| crystal | system | functional | remark | Fermi-referenced W 4f7/2 XPS binding energy calibrated to a single measured peak [eV] | W 4f7/2 CLS relative to the substrate component [eV] |
|---|---|---|---|---|---|
| bare W(110) surface | surface W atom (bonded to 10 W, and to O and C of the adsorbate; 0.1 Å above the adsorbate-free surface's top heavy atom; one of 4 alike) beside reacted W(CO)6 (split into C5O5W (on W) and CO (on W)), adsorption density 0.88 nm⁻² | RPBE ΔSCF on r2SCAN+rVV10 geometries | its lab check passed, but had no case like this; other products may be lower | 31.35 | -0.05 |